Computed values

* ordered Mg₀.₅Zn₀.₅O (C2/c, no. 15): MACE-MPA-0 (machine-learned potential) relative energy E_rel (reference: C2/m ordering) 0.123 meV per atom